Simulation summary

InGaZnO4 in the amorphous phase, O atom (bonded to 2 In and 2 Zn at 1.97 to 2.17 Å), defect-free, quenched sample 4 by HSE06 on r²SCAN geometries (remark: such values missed their lab check; a learned potential made the glass) → ¹⁷O quadrupolar coupling constant C_Q 3.51 MHz